Relaxed structures from a DFT study of interstitial O at the perfect basal screw dislocation in AlN (P63mc)

They can include metastable forms and reference structures, such as a clean host or a free molecule. Learned potentials proposed many of the starting structures, and made any amorphous part.

The defect in the perfect supercell (Al288N288O), relaxed in r2SCAN:
577
Lattice="16.144 -14.9349 0 16.144 14.9349 0 0 0 12.4276" pbc="T T T"
N 14.348 -10.559 0
N 19.737 -10.613 0.021
Al 12.555 -9.972 -0.001
Al 17.949 -9.998 0.003
N 12.554 -8.072 -0.001
N 17.942 -8.086 0.004
N 23.324 -8.061 0.001
Al 14.348 -7.482 0.001
Al 19.732 -7.489 0.009
N 8.965 -5.582 0
N 14.349 -5.583 0.001
N 19.732 -5.587 0.004
N 25.114 -5.579 0.001
Al 12.556 -4.995 0.001
Al 17.939 -4.997 0.002
Al 23.318 -4.995 0.003
N 7.166 -3.089 0
N 12.556 -3.095 0.001
N 17.938 -3.096 0.002
N 23.318 -3.095 0.001
Al 8.964 -2.502 0.001
Al 14.351 -2.508 0.001
Al 19.731 -2.506 0.002
Al 25.111 -2.504 -0.001
N 8.963 -0.601 0.006
N 14.352 -0.607 0.002
N 19.731 -0.606 0
Al 7.168 -0.002 0.005
Al 12.56 -0.017 0.002
Al 17.939 -0.018 0.001
Al 23.317 -0.016 0
N 7.176 1.896 0.021
N 12.559 1.882 0.004
N 17.938 1.882 0
N 23.317 1.884 -0.001
Al 8.976 2.478 0.006
Al 14.352 2.47 0.002
Al 19.731 2.471 -0.001
N 8.976 4.377 0.005
N 14.35 4.369 0.001
Al 7.186 4.98 0.002
Al 12.558 4.962 0.002
Al 23.318 4.96 -0.001
N 12.555 6.861 0.001
N 23.318 6.86 -0.001
Al 8.972 7.458 0.003
Al 3.593 2.36 0.065
O 3.54 0.195 0.571
Al 17.034 -12.452 1.548
N 4.471 -3.08 1.537
N 0.908 -0.616 1.531
Al 31.394 -0.02 1.543
N 20.627 6.862 1.549
Al 15.242 9.937 1.55
N 15.242 11.837 1.547
Al 17.038 12.419 1.538
N 15.242 -13.053 1.553
N 11.657 -10.56 1.552
N 17.038 -10.553 1.563
Al 15.246 -9.969 1.553
Al 20.631 -9.992 1.565
N 9.864 -8.071 1.552
N 15.245 -8.07 1.554
N 20.63 -8.08 1.56
Al 11.659 -7.483 1.553
Al 17.041 -7.486 1.552
Al 22.422 -7.486 1.559
N 6.274 -5.581 1.551
N 11.658 -5.583 1.554
N 17.041 -5.585 1.554
N 22.422 -5.584 1.557
Al 9.865 -4.994 1.552
Al 15.248 -4.996 1.554
Al 20.628 -4.996 1.557
Al 26.011 -4.99 1.554
N 9.865 -3.094 1.552
N 15.248 -3.096 1.555
N 20.628 -3.095 1.555
N 26.008 -3.092 1.553
Al 6.27 -2.497 1.552
Al 11.661 -2.506 1.554
Al 17.042 -2.508 1.555
Al 22.421 -2.506 1.554
Al 27.802 -2.503 1.55
N 6.308 -0.59 1.589
N 11.664 -0.606 1.555
N 17.042 -0.607 1.554
N 22.421 -0.605 1.553
N 27.799 -0.604 1.55
Al 9.874 -0.014 1.556
Al 15.249 -0.018 1.555
Al 20.628 -0.017 1.554
Al 26.007 -0.015 1.552
N 9.872 1.887 1.562
N 15.249 1.882 1.555
N 20.628 1.883 1.552
N 26.007 1.885 1.552
Al 6.34 2.545 1.592
Al 11.666 2.474 1.557
Al 17.042 2.471 1.554
Al 22.421 2.472 1.552
Al 27.801 2.474 1.551
N 6.312 4.423 1.569
N 11.663 4.374 1.557
N 17.041 4.371 1.552
N 22.421 4.372 1.552
Al 9.871 4.968 1.559
Al 15.246 4.958 1.554
Al 20.628 4.96 1.551
Al 26.008 4.963 1.552
N 9.867 6.867 1.557
N 15.243 6.856 1.553
Al 17.036 7.441 1.555
Al 11.661 7.454 1.554
Al 22.421 7.451 1.551
N 17.033 9.336 1.556
N 11.66 9.353 1.552
Al 20.625 9.936 1.55
N 4.571 2.034 1.705
Al 4.653 0.163 1.888
N 17.952 -13.039 3.102
Al 14.348 -12.461 3.103
N 14.348 -10.56 3.106
N 19.723 -10.51 3.146
Al 12.555 -9.972 3.105
Al 17.928 -9.953 3.116
N 12.556 -8.072 3.106
N 17.933 -8.059 3.112
N 23.326 -8.054 3.12
Al 8.968 -7.483 3.105
Al 14.35 -7.483 3.107
Al 19.733 -7.486 3.112
N 8.967 -5.581 3.106
N 14.35 -5.583 3.108
N 19.732 -5.584 3.111
N 25.115 -5.577 3.108
Al 7.174 -4.992 3.105
Al 12.557 -4.995 3.107
Al 17.938 -4.998 3.108
Al 23.319 -4.993 3.109
N 7.173 -3.089 3.103
N 12.557 -3.095 3.107
N 17.938 -3.096 3.108
N 23.318 -3.093 3.107
N 28.699 -3.093 3.104
Al 3.591 -2.498 3.11
Al 8.974 -2.51 3.108
Al 14.352 -2.507 3.108
Al 19.731 -2.507 3.108
Al 25.111 -2.504 3.106
N 8.998 -0.61 3.119
N 14.353 -0.607 3.108
N 19.731 -0.607 3.107
N 25.11 -0.604 3.105
N 30.495 -0.606 3.097
Al 1.813 -0.007 3.089
Al 7.233 -0.006 3.143
Al 12.562 -0.017 3.109
Al 17.938 -0.018 3.107
Al 23.317 -0.017 3.106
Al 28.7 -0.015 3.101
N 7.21 1.893 3.138
N 12.56 1.883 3.111
N 17.938 1.882 3.107
N 23.317 1.884 3.105
N 28.698 1.885 3.104
Al 8.995 2.485 3.124
Al 14.354 2.471 3.109
Al 19.731 2.471 3.106
Al 25.111 2.473 3.104
N 8.981 4.382 3.118
N 14.351 4.37 3.108
N 19.731 4.371 3.104
N 25.111 4.374 3.105
Al 7.191 4.989 3.127
Al 12.559 4.963 3.11
Al 17.938 4.958 3.106
Al 23.318 4.962 3.104
N 12.556 6.862 3.109
N 17.938 6.856 3.106
N 23.318 6.862 3.103
Al 19.73 7.448 3.103
Al 8.975 7.461 3.112
Al 14.35 7.451 3.106
N 14.348 9.35 3.104
N 19.73 9.35 3.1
Al 12.555 9.942 3.106
Al 17.936 9.94 3.101
N 17.942 11.843 3.096
Al 14.349 12.43 3.1
N 3.611 -0.604 3.204
Al 3.586 2.547 3.182
N 0.899 -0.6 4.642
Al 31.392 -0.015 4.65
Al 17.04 12.435 4.649
N 15.247 -13.05 4.656
Al 17.04 -12.46 4.658
N 11.657 -10.56 4.658
N 17.037 -10.559 4.666
Al 15.244 -9.971 4.661
Al 20.634 -9.945 4.686
N 9.865 -8.072 4.658
N 15.246 -8.071 4.662
N 20.634 -8.053 4.675
Al 11.659 -7.484 4.659
Al 17.038 -7.477 4.665
Al 22.426 -7.47 4.671
N 6.279 -5.586 4.657
N 11.66 -5.584 4.66
N 17.04 -5.579 4.664
N 22.424 -5.574 4.666
Al 9.867 -4.997 4.66
Al 15.246 -4.994 4.662
Al 20.627 -4.994 4.664
Al 26.01 -4.99 4.662
N 4.491 -3.102 4.654
N 9.869 -3.097 4.661
N 15.247 -3.094 4.662
N 20.627 -3.094 4.662
N 26.008 -3.091 4.66
Al 6.281 -2.504 4.662
Al 11.664 -2.508 4.662
Al 17.042 -2.507 4.661
Al 22.421 -2.506 4.661
Al 27.802 -2.503 4.657
N 6.293 -0.597 4.673
N 11.672 -0.608 4.666
N 17.042 -0.607 4.661
N 22.42 -0.605 4.659
N 27.801 -0.604 4.654
Al 4.495 -0.004 4.732
Al 9.887 -0.015 4.673
Al 15.25 -0.019 4.662
Al 20.627 -0.018 4.66
Al 26.008 -0.015 4.657
N 4.495 1.897 4.706
N 9.881 1.885 4.675
N 15.249 1.881 4.662
N 20.627 1.882 4.659
N 26.007 1.885 4.657
Al 6.29 2.487 4.681
Al 11.671 2.475 4.668
Al 17.042 2.47 4.66
Al 22.421 2.472 4.658
Al 27.801 2.474 4.656
N 6.283 4.386 4.672
N 11.665 4.374 4.665
N 17.041 4.369 4.659
N 22.421 4.372 4.657
Al 9.874 4.97 4.67
Al 15.248 4.96 4.661
Al 20.628 4.959 4.657
Al 26.008 4.963 4.658
N 9.869 6.868 4.666
N 15.247 6.86 4.659
N 20.628 6.859 4.655
Al 17.04 7.449 4.657
Al 22.422 7.449 4.657
Al 11.662 7.455 4.662
N 17.04 9.349 4.653
N 11.659 9.353 4.659
Al 15.246 9.941 4.656
Al 20.629 9.935 4.655
N 15.247 11.841 4.653
N 17.939 -13.049 6.212
Al 14.347 -12.46 6.208
N 14.347 -10.56 6.213
N 19.732 -10.55 6.232
Al 12.554 -9.972 6.212
Al 17.935 -9.967 6.219
N 12.555 -8.072 6.213
N 17.937 -8.067 6.217
N 23.322 -8.067 6.223
Al 8.968 -7.485 6.212
Al 14.349 -7.483 6.215
Al 19.731 -7.476 6.225
N 8.97 -5.585 6.213
N 14.35 -5.583 6.215
N 19.73 -5.578 6.221
N 25.113 -5.58 6.215
Al 7.177 -4.998 6.211
Al 12.557 -4.996 6.215
Al 17.937 -4.992 6.218
Al 23.319 -4.989 6.218
N 7.181 -3.096 6.211
N 12.559 -3.096 6.216
N 17.937 -3.093 6.216
N 23.318 -3.091 6.216
N 28.698 -3.094 6.21
Al 3.586 -2.515 6.205
Al 8.974 -2.507 6.215
Al 14.352 -2.507 6.216
Al 19.731 -2.506 6.216
Al 25.111 -2.503 6.213
N 3.579 -0.616 6.221
N 8.982 -0.606 6.219
N 14.356 -0.607 6.217
N 19.732 -0.606 6.214
N 25.109 -0.604 6.21
N 30.489 -0.604 6.2
Al 1.788 -0.016 6.204
Al 7.194 -0.01 6.226
Al 12.565 -0.017 6.219
Al 17.938 -0.019 6.215
Al 23.316 -0.016 6.212
Al 28.696 -0.015 6.207
N 7.186 1.888 6.231
N 12.563 1.883 6.221
N 17.938 1.881 6.214
N 23.317 1.883 6.211
N 28.697 1.885 6.209
Al 3.586 2.489 6.243
Al 8.979 2.478 6.225
Al 14.355 2.472 6.217
Al 19.731 2.47 6.212
Al 25.11 2.473 6.21
N 8.973 4.377 6.221
N 14.352 4.371 6.215
N 19.731 4.369 6.21
N 25.111 4.373 6.211
Al 7.18 4.969 6.227
Al 12.56 4.963 6.218
Al 17.937 4.958 6.212
Al 23.318 4.96 6.21
N 12.557 6.862 6.216
N 17.936 6.857 6.21
N 23.319 6.859 6.21
Al 19.729 7.445 6.208
Al 8.971 7.456 6.219
Al 14.35 7.451 6.212
N 19.728 9.343 6.203
N 14.348 9.35 6.208
Al 12.555 9.942 6.212
Al 17.935 9.938 6.207
N 17.936 11.838 6.203
Al 14.347 12.431 6.206
N 4.491 -3.114 7.745
N 0.881 -0.608 7.747
Al 4.49 -0.012 7.735
N 15.241 -13.049 7.762
Al 17.036 -12.462 7.764
N 11.656 -10.56 7.764
N 17.039 -10.561 7.769
Al 15.245 -9.971 7.766
Al 20.63 -9.968 7.786
N 9.865 -8.073 7.765
N 15.246 -8.071 7.768
N 20.63 -8.069 7.777
Al 11.659 -7.484 7.766
Al 17.04 -7.481 7.771
Al 22.423 -7.48 7.776
N 6.28 -5.591 7.763
N 11.66 -5.584 7.767
N 17.04 -5.582 7.771
N 22.422 -5.581 7.771
Al 9.867 -4.996 7.766
Al 15.247 -4.995 7.769
Al 20.628 -4.993 7.774
Al 26.008 -4.992 7.768
N 9.869 -3.096 7.768
N 15.247 -3.095 7.77
N 20.628 -3.093 7.77
N 26.006 -3.093 7.766
Al 6.279 -2.512 7.762
Al 11.663 -2.507 7.769
Al 17.041 -2.507 7.77
Al 22.421 -2.504 7.769
Al 27.799 -2.504 7.762
N 6.285 -0.607 7.767
N 11.667 -0.607 7.771
N 17.043 -0.607 7.769
N 22.421 -0.604 7.767
N 27.793 -0.605 7.757
Al 9.877 -0.015 7.773
Al 15.25 -0.019 7.771
Al 20.627 -0.017 7.768
Al 26.003 -0.015 7.762
Al 31.379 -0.016 7.757
N 4.489 1.887 7.783
N 9.871 1.884 7.777
N 15.249 1.881 7.77
N 20.627 1.883 7.766
N 26.004 1.885 7.763
Al 6.282 2.478 7.782
Al 11.665 2.474 7.773
Al 17.042 2.469 7.767
Al 22.421 2.471 7.765
Al 27.797 2.475 7.761
N 6.28 4.376 7.778
N 11.662 4.373 7.771
N 17.041 4.368 7.765
N 22.422 4.37 7.764
Al 9.868 4.965 7.775
Al 15.248 4.959 7.767
Al 20.628 4.956 7.763
Al 26.007 4.962 7.765
N 9.867 6.864 7.772
N 15.246 6.859 7.765
N 20.629 6.854 7.76
Al 17.038 7.447 7.762
Al 22.422 7.445 7.763
Al 11.66 7.452 7.769
N 17.036 9.346 7.758
N 11.657 9.351 7.765
Al 15.243 9.939 7.762
Al 20.628 9.926 7.755
N 15.241 11.838 7.76
Al 17.033 12.429 7.756
N 3.575 -0.63 9.22
N 17.932 -13.055 9.316
Al 14.336 -12.456 9.311
N 14.344 -10.557 9.317
N 19.73 -10.564 9.335
Al 12.552 -9.97 9.318
Al 17.936 -9.969 9.322
N 12.554 -8.071 9.32
N 17.939 -8.07 9.322
N 23.319 -8.072 9.328
Al 8.969 -7.485 9.319
Al 14.349 -7.483 9.321
Al 19.733 -7.486 9.332
N 8.971 -5.585 9.319
N 14.349 -5.583 9.322
N 19.732 -5.585 9.327
N 25.112 -5.582 9.322
Al 7.177 -5 9.315
Al 12.556 -4.995 9.322
Al 17.938 -4.997 9.325
Al 23.318 -4.993 9.324
N 7.179 -3.1 9.315
N 12.557 -3.095 9.323
N 17.938 -3.096 9.323
N 23.318 -3.093 9.322
N 28.692 -3.096 9.315
Al 3.582 -2.526 9.286
Al 8.971 -2.509 9.32
Al 14.351 -2.508 9.323
Al 19.731 -2.506 9.323
Al 25.111 -2.504 9.32
N 8.978 -0.608 9.323
N 14.352 -0.608 9.324
N 19.732 -0.606 9.322
N 25.11 -0.604 9.318
N 30.466 -0.606 9.299
Al 1.778 -0.026 9.303
Al 7.192 -0.017 9.317
Al 12.56 -0.018 9.325
Al 17.939 -0.018 9.322
Al 23.317 -0.016 9.32
Al 28.683 -0.013 9.31
N 7.178 1.882 9.335
N 12.559 1.882 9.326
N 17.938 1.882 9.321
N 23.317 1.884 9.319
N 28.688 1.886 9.314
Al 3.579 2.474 9.338
Al 8.972 2.475 9.329
Al 14.352 2.47 9.323
Al 19.732 2.47 9.32
Al 25.111 2.473 9.318
N 8.97 4.374 9.328
N 14.351 4.369 9.32
N 19.732 4.37 9.318
N 25.112 4.372 9.319
Al 7.175 4.964 9.332
Al 12.558 4.962 9.323
Al 17.936 4.954 9.318
Al 23.319 4.958 9.318
N 12.555 6.86 9.321
N 17.934 6.851 9.314
N 23.32 6.857 9.316
Al 14.348 7.448 9.318
Al 19.727 7.436 9.31
Al 8.969 7.454 9.325
N 14.345 9.347 9.314
N 19.723 9.331 9.302
Al 12.553 9.94 9.318
Al 17.931 9.931 9.312
N 17.93 11.832 9.31
Al 14.34 12.43 9.311
Al 4.514 -0.03 10.71
N 4.491 -3.149 10.825
N 0.826 -0.607 10.828
Al 31.352 -0.008 10.85
Al 20.632 9.902 10.846
N 15.223 -13.043 10.861
Al 17.018 -12.444 10.856
N 11.657 -10.56 10.873
N 17.033 -10.548 10.867
Al 15.242 -9.968 10.873
Al 20.621 -9.991 10.901
N 9.864 -8.072 10.873
N 15.244 -8.069 10.875
N 20.628 -8.084 10.885
Al 11.658 -7.483 10.874
Al 17.043 -7.491 10.88
Al 22.419 -7.483 10.88
N 6.285 -5.596 10.869
N 11.658 -5.583 10.875
N 17.041 -5.588 10.878
N 22.42 -5.583 10.877
Al 9.865 -4.995 10.874
Al 15.248 -4.998 10.876
Al 20.627 -4.995 10.879
Al 26.009 -4.992 10.874
N 9.863 -3.094 10.877
N 15.248 -3.097 10.876
N 20.628 -3.095 10.877
N 26.007 -3.093 10.873
Al 6.272 -2.52 10.865
Al 11.659 -2.507 10.877
Al 17.042 -2.508 10.876
Al 22.421 -2.505 10.876
Al 27.8 -2.504 10.87
N 6.288 -0.614 10.868
N 11.66 -0.606 10.879
N 17.042 -0.607 10.876
N 22.421 -0.605 10.874
N 27.797 -0.604 10.87
Al 9.868 -0.016 10.88
Al 15.249 -0.019 10.876
Al 20.628 -0.017 10.875
Al 26.005 -0.015 10.872
N 4.486 1.851 10.88
N 9.868 1.883 10.882
N 15.248 1.881 10.876
N 20.628 1.883 10.874
N 26.006 1.885 10.872
Al 6.274 2.473 10.89
Al 11.662 2.472 10.878
Al 17.041 2.47 10.875
Al 22.421 2.472 10.873
Al 27.799 2.475 10.871
N 6.28 4.371 10.886
N 11.662 4.372 10.877
N 17.04 4.37 10.873
N 22.421 4.373 10.872
Al 9.87 4.965 10.879
Al 15.245 4.957 10.874
Al 20.628 4.959 10.872
Al 26.008 4.962 10.873
N 9.867 6.864 10.877
N 15.242 6.854 10.872
N 20.627 6.861 10.869
Al 17.035 7.437 10.865
Al 22.426 7.442 10.87
Al 11.66 7.452 10.875
N 17.03 9.33 10.858
N 11.658 9.351 10.873
Al 15.24 9.935 10.867
N 15.231 11.832 10.863
Al 17.022 12.43 10.861
N 3.417 -0.84 11.956
N 17.879 -13.017 12.4
Al 14.346 -12.46 12.424
Al 8.967 -7.483 12.426
Al 7.172 -4.994 12.425
N 28.696 -3.095 12.424
Al 3.56 -2.654 12.377
N 25.11 -0.604 12.426
N 30.484 -0.605 12.42
Al 1.731 0.007 12.372
Al 28.694 -0.014 12.424
N 28.695 1.886 12.425
Al 25.111 2.473 12.426
N 19.731 4.372 12.425
N 25.111 4.373 12.426
Al 17.937 4.959 12.426
N 17.936 6.86 12.424
Al 14.349 7.448 12.426
Al 19.73 7.447 12.424
N 14.348 9.347 12.424
N 19.728 9.353 12.418
Al 12.555 9.941 12.425
Al 17.912 9.902 12.418
N 17.898 11.782 12.413
Al 14.345 12.429 12.419
